DFT results

Formula; Case; Method; Remark; Initial-state O 1s binding-energy shift (relative to its element's mean in the defect-free film) [eV]; Initial-state O 1s binding-energy shift (relative to the same atom without the defect) [eV]
amorphous InGaZnO4 of low density (5.24 g/cm³); "O atom (bonded to 1 In, 1 Ga and 1 Zn; 3.15 Å from the defect) at an O vacancy (charge 0; the missing O was bonded to 1 In, 1 Ga and 1 Zn; nearest metals Zn at 1.6 Å, Ga at 1.8 Å, In at 2.5 Å, Zn at 2.6 Å and In at 3.1 Å)"; DFT (r2SCAN); "not checked against measurements; a learned potential made the glass; with the core hole its sign may differ"; -0.07; -0.38